Formula; Space group; Case; Method; Calculated min. direct gap [eV]
monoclinic Al2Sc2InYN6; Cm; [001], [010] shear strain component = +3%; HSE06; 2.612